DFT results

## Ba2RhCuGe2 in P2_1
PBE results
volume: 25.8 Å³ per atom

## Rb3(BF4)(BH4)2 in Imm2
r2SCAN+D3 results
volume: 14.5 Å³ per atom

## Ni2BeGe in Fm-3m
r2SCAN results
volume: 10.5 Å³ per atom

## Hf3TeSe5 in Cm
r2SCAN+rVV10 results
volume: 27.1 Å³ per atom

## ordered Hf2Ta0.5Nb1.5O9 in P1
r2SCAN+rVV10 results
volume: 10.2 Å³ per atom

## CsRbTe in P4/nmm
PBE results
volume: 52.2 Å³ per atom

## Li2LaBO4 in I-42m
r2SCAN results
volume: 9.9 Å³ per atom

## Li2Sr4Mg6N7 in P-3m1
r2SCAN+rVV10 results
volume: 15.5 Å³ per atom